Task: estimate the rev-vdW-DF2 result for cod adsorbed on Al/Ir-terminated IrAl(110) (cod: 1,5-cyclooctadiene).
Answer: d_min(C–Ir), adsorbate C to surface Ir 2.22 Å and longest intra-adsorbate C-C bond length 1.54 Å

Q: What does rev-vdW-DF2 give for CoCp(CO)2 adsorbed on Ir(111), with a quarter layer of O in fcc hollows (2×2) (intact molecule, surface coverage 0.98 nm^-2) (remark: partly dissociated, with a bond stretched by over 18%; at best metastable, as a reacted form is lower in r2SCAN+rVV10; a bond of the surface opens)?
A: The d_min(C_ads-Ir_surf) is 1.97 Å.